According to DFT (LDA), a neutral vacancy on the B sublattice in boron phosphide [#194] (P-rich case, periodic cell with 48 atoms) (remark: doubtful: it includes the strain energy of another functional's geometry) has a formation energy of 4.32 eV.